DFT results

Task: estimate the r2SCAN+rVV10 result for HfCl4 adsorbed on (101) face of α-cristobalite (SiO₂) bearing 4.9 silicon–hydrogen bonds per square nanometer (simulation cell cross-section 1.63 nm²) (remark: not checked against measurements).
Answer: E_ads of the molecule (negative = bound) -0.38 eV